- hafnium oxide HfO2 [Pca2_1], Ta_{Hf}–Y_{Hf} pair, charge +1, spin 1/2, about C1 symmetry, nucleus: Hf with 7 O at 2.08 to 2.25 Å, 2.11 Å from the atom with the most spin: HSE06 hybrid DFT (remark: the electron may be partly the host's own; the isotropic part lacks core polarization) smallest-magnitude principal value of the ¹⁷⁷Hf hyperfine tensor -18.3 MHz, hafnium-177 hyperfine interaction tensor eigenvalue with the middle absolute value -18.6 MHz, ¹⁷⁷Hf A-tensor eigenvalue of largest magnitude -20.4 MHz